Calculated properties

ordered GeSe0.25S0.75 (P-1), Ar_{i}, ordered phase of the alloy / DD-RSH-CAM (remark: the guest may have taken a host atom's site; this charge state isn't settled) / nearest-neighbour distance dNN of Ar (neighbour: Ge), charge 0: 3.08 Å / nearest-neighbour distance dNN of Ar (neighbour: Ge), charge -2: 3.01 Å